Relaxed structures from a DFT study of C on As's site at the As core of the 90° Shockley partial in AlAs (F-43m)

They can include metastable forms and reference structures, such as a clean host or a free molecule. Learned potentials proposed many of the starting structures, and made any amorphous part.

The defect in the dipole's cell (Al288As287C, charge +1), relaxed in r2SCAN:
576
Lattice="19.6482 -19.728 0.0167 22.0094 19.728 -0.0284 0 0 16.0645" pbc="T T T"
Al 22.73 -16.018 0.016
As 22.635 -13.556 0.009
Al 18.003 -12.741 0.009
As 10.988 -10.28 0.02
Al 20.301 -9.454 0.003
As 20.343 -6.989 0.001
As 27.263 -6.961 0
Al 22.664 -6.159 -0.001
Al 8.617 -6.135 0.015
Al 29.576 -6.131 0.021
As 36.268 -3.785 0.008
As 8.533 -3.665 0.018
As 29.718 -3.66 0.015
Al 3.813 -2.868 0.012
Al 1.095 0.416 0.017
As 35.487 2.823 0.007
As 21.192 2.876 -0.009
Al 23.529 3.715 -0.01
Al 37.799 3.698 -0.016
Al 16.68 3.758 -0.004
As 30.651 6.099 0.04
As 16.74 6.197 0.005
As 23.635 6.173 -0.004
Al 19.047 7.004 -0.002
Al 25.97 6.985 0.002
Al 32.985 6.953 0
As 12.155 9.442 -0.009
As 19.062 9.454 0.006
As 26.002 9.451 -0.001
Al 14.456 10.242 0.03
Al 21.366 10.284 -0.005
Al 28.333 10.268 0.012
As 21.322 12.743 -0.008
As 28.306 12.741 -0.005
Al 16.716 13.502 0.005
Al 23.63 13.565 -0.012
As 23.514 16.025 -0.023
Al 18.872 16.83 -0.016
As 3.444 -0.419 0.079
Al 7.983 0.432 0.063
Al 30.66 3.611 0.098
As 14.428 12.681 0.08
Al 14.077 0.638 0.162
Al 32.006 -2.621 0.317
C 32.492 -0.658 0.699
Al 11.519 0.648 1.53
As 34.448 -0.618 1.601
As 12.254 -3.606 1.87
As 28.945 -0.478 1.897
Al 24.386 0.428 1.932
As 10.961 2.985 1.937
As 16.981 -16.849 2.011
Al 19.289 -16.019 2.02
As 19.174 -13.56 2.015
As 26.063 -13.517 1.994
Al 14.474 -12.777 2.017
Al 21.482 -12.736 2.015
As 14.477 -10.291 2.012
As 21.454 -10.276 2.009
As 28.335 -10.259 1.997
Al 16.812 -9.461 2.015
Al 30.648 -9.497 2.007
Al 9.826 -9.424 2.033
Al 23.76 -9.441 2.009
As 30.637 -7.071 2.01
As 16.86 -6.986 2.016
As 23.797 -6.985 2.004
As 9.839 -6.924 2.022
Al 19.199 -6.168 2.011
Al 26.109 -6.171 1.999
Al 12.188 -6.099 1.956
As 5.037 -3.674 2.027
As 19.336 -3.702 2.012
As 26.215 -3.715 1.991
Al 35.086 -2.992 1.998
Al 14.683 -2.856 1.977
Al 21.682 -2.862 2
Al 28.528 -2.919 1.982
As 15.195 -0.426 2.046
As 22.025 -0.411 1.981
Al 17.515 0.424 2.003
Al 39.302 0.424 1.972
As 4.229 2.87 2.002
As 17.754 2.876 2.003
As 24.693 2.878 1.988
Al 34.182 3.573 1.996
Al 20.072 3.711 2.001
Al 27.068 3.674 1.992
Al 6.481 3.767 1.972
Al 13.235 3.831 2
As 27.141 6.145 2.006
As 34.149 6.074 1.995
As 20.174 6.167 2.006
As 13.293 6.253 2.007
Al 8.703 7.035 1.959
Al 15.606 7.008 2.016
Al 22.49 7.001 2.005
As 15.61 9.446 2.033
As 29.515 9.43 2.022
As 22.521 9.463 2.006
Al 17.908 10.265 2.015
Al 24.842 10.287 2.006
As 17.866 12.714 2.018
As 24.813 12.753 2
Al 20.156 13.552 2.002
Al 27.134 13.585 2.005
As 20.038 16.009 1.988
Al 22.323 16.85 1.984
As 21.987 19.304 1.991
Al 32.915 -6.257 2.107
Al 7.36 -2.8 2.058
Al 31.341 0.207 2.075
Al 4.651 0.426 2.057
As 31.798 2.686 2.11
Al 29.493 6.938 2.051
As 32.846 -3.828 2.247
As 7.051 -0.344 2.182
As 11.817 -0.419 3.738
Al 35.602 0.372 3.78
Al 11.179 -2.81 3.933
As 38.046 -0.421 3.891
Al 27.784 0.405 3.854
As 20.447 -16.855 4.026
Al 22.743 -16.024 4.032
As 15.671 -13.584 4.019
As 22.629 -13.568 4.024
Al 17.997 -12.753 4.021
Al 24.922 -12.734 4.018
As 10.99 -10.295 4.033
As 17.98 -10.286 4.018
As 24.885 -10.285 4.016
Al 20.302 -9.46 4.017
Al 27.185 -9.48 4.009
Al 13.315 -9.427 4.013
As 20.35 -6.996 4.013
As 27.188 -7.045 4.012
As 13.341 -6.93 3.994
Al 29.503 -6.319 4.021
Al 22.669 -6.16 4.01
Al 15.699 -6.14 4.019
Al 8.681 -6.035 4.034
As 29.497 -3.908 3.995
As 15.804 -3.662 4.024
As 22.803 -3.699 4.003
As 36.256 -3.743 4.019
As 8.708 -3.509 4.039
Al 3.797 -2.876 4.027
Al 18.193 -2.865 4.015
Al 25.13 -2.87 3.994
As 3.47 -0.419 4.032
As 18.551 -0.415 4.047
As 25.454 -0.418 3.954
Al 1.13 0.419 4.003
Al 14.089 0.432 4.043
Al 20.916 0.424 4.01
As 28.222 2.833 4.017
As 35.433 2.831 3.982
As 14.329 2.887 3.976
As 21.2 2.876 4.007
As 7.557 3.013 4.006
Al 16.633 3.711 4.008
Al 23.541 3.709 3.999
Al 37.776 3.675 3.978
Al 9.836 3.823 3.977
As 16.722 6.162 4.02
As 23.646 6.173 4.009
As 9.852 6.256 3.962
Al 32.988 6.935 4.011
Al 12.148 7.046 4.008
Al 19.031 6.985 4.014
Al 25.982 6.992 4.011
As 19.054 9.438 4.018
As 12.146 9.475 4.015
As 26.022 9.467 4.011
Al 14.459 10.241 4.042
Al 21.358 10.275 4.014
Al 28.356 10.301 4.021
As 21.317 12.733 4.009
As 28.36 12.794 4.008
Al 16.706 13.528 4.019
Al 23.623 13.559 4.005
As 23.502 16.018 3.993
Al 18.858 16.864 3.972
Al 30.65 3.54 4.112
As 30.66 6.049 4.064
As 14.431 12.676 4.077
Al 31.714 -3.036 4.281
Al 8.036 0.617 4.284
As 31.254 -0.612 4.672
Al 10.362 0.642 5.383
As 28.955 -0.61 5.74
As 34.81 -0.484 5.909
Al 39.261 0.412 5.912
As 10.973 2.961 5.941
As 16.95 -16.859 6.018
Al 19.27 -16.033 6.028
As 19.162 -13.572 6.031
As 26.061 -13.518 6.042
Al 14.507 -12.744 6.028
Al 21.473 -12.747 6.031
As 14.492 -10.268 6.018
As 21.444 -10.286 6.028
As 28.335 -10.263 6.019
Al 16.825 -9.452 6.023
Al 23.749 -9.453 6.021
Al 30.644 -9.485 6.045
Al 9.829 -9.429 6.04
As 16.871 -6.983 6.015
As 23.781 -6.999 6.022
As 9.841 -6.929 6.038
Al 19.209 -6.167 6.019
Al 26.092 -6.2 6.021
Al 12.188 -6.095 6.02
As 5.012 -3.707 6.027
As 19.348 -3.704 6.012
As 26.176 -3.749 6.016
As 12.249 -3.597 6.022
Al 28.493 -3.02 5.992
Al 21.694 -2.865 6.012
Al 35.118 -2.945 6.033
Al 7.323 -2.825 6.034
As 22.045 -0.415 6.008
Al 24.389 0.433 5.982
As 4.22 2.874 6.033
As 17.738 2.872 6.019
As 24.685 2.883 6.011
Al 20.066 3.703 6.014
Al 27.048 3.69 6.006
Al 34.265 3.665 6.035
Al 6.48 3.765 6.038
Al 13.246 3.771 5.967
As 34.193 6.137 6.019
As 13.288 6.209 6.002
As 20.17 6.162 6.021
As 27.137 6.155 6.023
Al 29.49 6.943 6.05
Al 8.706 7.027 5.985
Al 15.593 7 6.025
Al 22.489 6.992 6.017
As 15.602 9.442 6.049
As 29.515 9.433 6.03
As 22.518 9.453 6.02
Al 17.905 10.257 6.022
Al 24.839 10.273 6.019
As 17.865 12.706 6.017
As 24.802 12.737 6.012
Al 20.151 13.562 6.01
Al 27.123 13.56 6.012
As 20.026 16.024 5.986
Al 22.317 16.858 5.994
As 21.986 19.316 5.965
As 30.638 -7.053 6.053
Al 32.942 -6.29 6.117
Al 14.661 -2.836 6.055
As 6.793 -0.415 6.139
As 15.01 -0.377 6.148
Al 4.498 0.416 6.084
Al 17.407 0.427 6.057
As 32.905 -3.861 6.217
As 31.938 2.797 6.172
Al 32.579 0.407 6.453
As 10.345 -0.394 7.704
Al 10.859 -2.821 7.948
As 25.589 -0.416 7.943
Al 27.997 0.406 7.896
Al 35.959 0.396 7.873
Al 9.868 3.799 7.947
As 20.429 -16.857 8.041
Al 22.724 -16.023 8.048
As 15.679 -13.567 8.041
As 22.628 -13.563 8.041
Al 18.003 -12.742 8.042
Al 24.913 -12.695 8.035
As 17.978 -10.275 8.037
As 24.896 -10.247 8.033
Al 13.324 -9.45 8.031
Al 20.301 -9.454 8.036
Al 27.204 -9.442 8.026
As 13.369 -6.97 8.008
As 20.345 -6.989 8.033
As 27.229 -6.992 8.033
Al 15.719 -6.167 8.028
Al 22.667 -6.158 8.031
Al 8.617 -6.138 8.048
As 36.272 -3.793 8.024
As 15.854 -3.701 8.023
As 22.805 -3.693 8.025
Al 3.809 -2.868 8.043
Al 18.221 -2.879 8.025
Al 25.135 -2.86 8.019
As 18.58 -0.431 8.016
As 38.264 -0.435 7.974
Al 1.084 0.413 8.043
Al 20.914 0.424 8.003
As 35.47 2.827 8.036
As 7.632 2.889 8.021
As 21.198 2.876 8.021
As 28.251 2.85 8.001
As 14.354 3.036 8.018
Al 23.537 3.712 8.018
Al 37.793 3.697 8.015
Al 16.678 3.763 8.028
As 9.852 6.231 7.988
As 16.736 6.203 8.037
As 23.639 6.171 8.027
Al 32.992 6.948 8.033
Al 12.155 7.009 8.012
Al 19.044 7.008 8.029
Al 25.976 6.981 8.033
As 12.153 9.44 8.024
As 26.004 9.447 8.031
As 19.058 9.458 8.034
Al 21.363 10.286 8.026
Al 28.337 10.257 8.042
As 21.317 12.746 8.021
As 28.308 12.733 8.026
Al 16.717 13.491 8.029
Al 23.626 13.566 8.019
As 23.508 16.027 8.005
Al 18.878 16.83 8.008
As 10.99 -10.285 8.053
Al 29.539 -6.202 8.056
As 8.532 -3.668 8.05
As 29.603 -3.74 8.052
As 3.436 -0.42 8.108
Al 7.981 0.43 8.095
Al 30.647 3.608 8.137
As 30.657 6.094 8.071
Al 14.457 10.235 8.066
As 14.426 12.674 8.117
Al 14.076 0.64 8.194
Al 31.922 -3.019 8.284
As 32.469 -0.611 8.778
Al 11.519 0.648 9.562
As 34.774 -0.618 9.77
As 12.254 -3.607 9.901
As 16.973 -16.848 10.047
As 19.171 -13.562 10.049
As 26.062 -13.52 10.027
Al 21.48 -12.738 10.048
As 14.477 -10.292 10.045
As 21.451 -10.278 10.043
As 28.335 -10.262 10.03
Al 16.812 -9.461 10.047
Al 30.649 -9.502 10.044
Al 23.757 -9.444 10.044
As 16.86 -6.987 10.048
As 23.792 -6.988 10.039
Al 19.2 -6.169 10.042
Al 26.103 -6.177 10.04
Al 12.189 -6.101 9.988
As 19.339 -3.702 10.043
As 26.206 -3.717 10.033
Al 14.683 -2.856 10.007
Al 21.685 -2.863 10.03
As 28.88 -0.474 9.986
As 22.029 -0.411 10.006
Al 17.516 0.425 10.03
Al 24.391 0.426 9.954
Al 39.307 0.427 10.012
As 4.227 2.869 10.034
As 17.755 2.877 10.033
As 24.698 2.876 10.02
As 10.961 2.985 9.97
Al 20.073 3.712 10.03
Al 27.074 3.67 10.034
Al 6.48 3.765 10.005
Al 13.235 3.832 10.033
As 27.144 6.14 10.039
As 34.149 6.069 10.036
As 20.174 6.169 10.036
As 13.292 6.254 10.04
Al 8.702 7.032 9.992
Al 22.49 7.002 10.034
As 22.52 9.463 10.035
Al 17.907 10.264 10.047
Al 24.841 10.286 10.036
As 17.864 12.713 10.049
As 24.81 12.753 10.03
Al 20.154 13.553 10.034
Al 27.133 13.583 10.034
As 20.035 16.01 10.02
Al 22.322 16.849 10.016
As 21.989 19.304 10.027
Al 19.285 -16.021 10.052
Al 14.475 -12.778 10.052
Al 9.828 -9.428 10.066
As 30.642 -7.074 10.051
As 9.839 -6.927 10.054
As 5.035 -3.675 10.057
Al 35.141 -3.048 10.052
Al 28.518 -2.93 10.063
Al 7.357 -2.8 10.089
As 15.196 -0.426 10.076
Al 4.644 0.425 10.089
Al 34.196 3.569 10.057
Al 29.498 6.927 10.091
Al 15.604 7.012 10.052
As 29.517 9.422 10.056
As 15.607 9.451 10.074
Al 32.933 -6.287 10.17
As 7.046 -0.345 10.213
As 31.771 2.766 10.207
As 32.881 -3.857 10.332
Al 31.118 0.389 10.574
As 11.819 -0.42 11.769
Al 27.708 0.413 11.927
Al 35.689 0.407 11.933
As 24.886 -10.285 12.049
Al 27.187 -9.478 12.043
Al 13.314 -9.428 12.047
As 20.347 -6.997 12.047
As 27.19 -7.043 12.049
As 13.34 -6.932 12.026
Al 22.665 -6.162 12.046
As 22.794 -3.702 12.04
Al 18.192 -2.866 12.045
Al 25.118 -2.877 12.039
Al 11.18 -2.81 11.964
As 25.401 -0.422 12.002
As 38.087 -0.424 11.959
Al 1.125 0.419 12.044
Al 20.913 0.424 12.036
As 14.329 2.886 12.008
As 21.2 2.876 12.036
As 35.443 2.85 12.049
As 7.558 3.014 12.038
Al 16.634 3.71 12.038
Al 23.54 3.709 12.029
Al 37.784 3.686 12.023
Al 9.837 3.825 12.01
As 23.646 6.173 12.038
As 9.852 6.258 11.996
Al 12.149 7.047 12.043
Al 19.031 6.985 12.045
Al 25.981 6.992 12.043
As 26.021 9.467 12.041
Al 21.358 10.275 12.045
As 21.316 12.734 12.041
As 28.359 12.795 12.038
Al 23.622 13.559 12.037
As 23.5 16.019 12.027
Al 18.872 16.854 12.019
As 20.446 -16.855 12.058
Al 22.742 -16.024 12.064
As 15.674 -13.578 12.056
As 22.63 -13.569 12.056
Al 17.999 -12.75 12.055
Al 24.922 -12.734 12.051
As 10.99 -10.296 12.068
As 17.98 -10.284 12.051
Al 20.301 -9.46 12.051
Al 29.506 -6.318 12.062
Al 15.698 -6.141 12.051
Al 8.681 -6.034 12.065
As 29.502 -3.906 12.058
As 36.28 -3.77 12.081
As 15.803 -3.663 12.055
As 8.708 -3.509 12.07
Al 3.795 -2.876 12.058
As 3.467 -0.419 12.067
As 18.55 -0.415 12.075
Al 14.091 0.431 12.074
As 28.219 2.833 12.068
As 30.654 6.063 12.129
As 16.723 6.161 12.052
Al 32.987 6.933 12.056
As 19.054 9.438 12.05
As 12.148 9.476 12.053
Al 14.459 10.244 12.091
Al 28.355 10.303 12.051
Al 16.717 13.508 12.067
Al 30.651 3.561 12.243
As 14.435 12.679 12.152
Al 8.036 0.617 12.314
Al 31.711 -3.017 12.36
As 31.217 -0.607 12.949
Al 10.363 0.642 13.414
As 28.865 -0.618 13.807
As 16.867 -6.986 14.048
As 19.34 -3.706 14.045
Al 21.683 -2.867 14.047
As 34.755 -0.497 13.967
As 22.02 -0.416 14.044
Al 24.352 0.439 14.029
Al 39.267 0.411 13.983
As 24.675 2.887 14.046
As 10.973 2.962 13.973
Al 20.065 3.702 14.045
Al 13.247 3.77 13.999
As 13.289 6.207 14.035
Al 8.708 7.035 14.019
Al 22.488 6.992 14.048
Al 24.838 10.274 14.05
As 24.803 12.738 14.043
Al 20.156 13.559 14.048
Al 27.123 13.562 14.042
As 20.033 16.02 14.032
Al 22.322 16.857 14.034
As 21.99 19.315 14.015
As 16.96 -16.859 14.057
Al 19.277 -16.031 14.064
As 19.165 -13.57 14.065
As 26.064 -13.514 14.074
Al 14.499 -12.751 14.064
Al 21.476 -12.745 14.064
As 14.488 -10.274 14.051
As 21.446 -10.285 14.061
As 28.342 -10.254 14.053
Al 16.821 -9.455 14.057
Al 23.751 -9.453 14.055
Al 30.65 -9.47 14.081
Al 9.827 -9.425 14.073
As 23.78 -7.001 14.056
As 30.65 -7.037 14.091
As 9.84 -6.925 14.069
Al 19.204 -6.169 14.052
Al 26.091 -6.203 14.061
Al 12.188 -6.094 14.052
As 26.169 -3.756 14.057
As 5.013 -3.705 14.058
As 12.249 -3.596 14.053
Al 28.485 -3.032 14.068
Al 35.122 -2.941 14.074
Al 7.324 -2.825 14.065
Al 14.661 -2.836 14.087
Al 4.501 0.418 14.117
Al 17.408 0.425 14.088
As 4.222 2.876 14.065
As 17.738 2.87 14.05
Al 34.24 3.641 14.1
Al 27.039 3.694 14.054
Al 6.483 3.769 14.07
As 34.184 6.121 14.059
As 20.17 6.161 14.052
As 27.131 6.16 14.058
Al 15.596 6.995 14.06
Al 29.48 6.963 14.099
As 15.608 9.435 14.088
As 29.51 9.448 14.066
As 22.518 9.453 14.051
Al 17.909 10.252 14.061
As 17.873 12.699 14.065
Al 32.936 -6.219 14.177
As 6.796 -0.414 14.172
As 15.011 -0.378 14.179
As 32.888 -3.779 14.328
As 31.95 2.688 14.273
Al 32.567 0.231 14.911
As 10.347 -0.393 15.735
Al 27.95 0.404 15.94
Al 35.891 0.372 15.932
As 13.367 -6.969 16.041
Al 10.86 -2.819 15.98
As 25.553 -0.415 15.981
As 38.219 -0.439 16.026
Al 20.905 0.425 16.044
As 28.248 2.851 16.035
As 14.355 3.034 16.05
Al 9.869 3.801 15.979
As 9.853 6.234 16.02
Al 12.156 7.011 16.044
As 20.437 -16.854 16.075
As 15.68 -13.566 16.074
Al 24.92 -12.684 16.067
As 17.978 -10.274 16.069
As 24.909 -10.234 16.065
Al 13.322 -9.449 16.063
Al 27.218 -9.417 16.058
Al 15.718 -6.167 16.061
As 15.852 -3.701 16.056
As 22.795 -3.695 16.058
Al 18.218 -2.88 16.06
Al 25.122 -2.861 16.054
As 18.574 -0.432 16.053
As 7.632 2.891 16.053
